| Crystal | Symmetry | System | Theory | Result |
|---|---|---|---|---|
| bixbyite In2O3 | No. 206 | F replacing O neighboring Si replacing In (F_{O}–Si_{In}), charge +2, C1 symmetry, local vibrational mode: the highest of 5, mainly a stretch of O-Si | r2SCAN meta-GGA | share of the mode's kinetic energy (on an O 1.67 Å from the defect's Si) 0.57; share of the mode's kinetic energy (on the defect's Si) 0.37; angle of the motion from a ⟨111⟩ direction (for the defect's Si) 12 degrees |
| aluminum nitride AlN | - | Ga replacing Al neighboring H at an interstitial site (Ga_{Al}–H_{i}), charge -1, Cs symmetry, local vibrational mode: the 2nd highest of 3 | r2SCAN meta-GGA | share of the mode's kinetic energy (on the defect's H) 0.97; angle of the motion from the c axis (for the defect's H) 90 degrees |
| gallium nitride GaN | - | B replacing Ga neighboring Be at an interstitial site (B_{Ga}–Be_{i}), charge 0, C1 but nearly Cs symmetry, local vibrational mode: the 13th highest of 13, in a phonon gap | r2SCAN meta-GGA | share of the mode's kinetic energy (on the defect's Be) 0.57; share of the mode's kinetic energy (on an N 1.52 Å from the defect's B, the higher in share of 2 such) 0.07; share of the mode's kinetic energy (on the defect's B) 0.07; share of the mode's kinetic energy (on an N 1.52 Å from the defect's B, the lower in share of 2 such) 0.07; angle of the motion from the c axis (for the defect's Be) 89 degrees |
| aluminum arsenide AlAs | - | O replacing As (O_{As}), charge -1, Cs symmetry, local vibrational mode: the 8th highest of 8, mostly of atoms other than the defect's O, in a phonon gap | r2SCAN meta-GGA | share of the mode's kinetic energy (on an Al 1.85 Å from the defect's O, the higher in share of 2 such) 0.16; share of the mode's kinetic energy (on an Al 1.85 Å from the defect's O, the lower in share of 2 such) 0.13; share of the mode's kinetic energy (on a nearby As, the highest in share of 3 such) 0.11; share of the mode's kinetic energy (on a nearby As, the 2nd highest in share of 3 such) 0.10; share of the mode's kinetic energy (on the defect's O) 0.09; share of the mode's kinetic energy (on an Al 1.98 Å from the defect's O) 0.06 |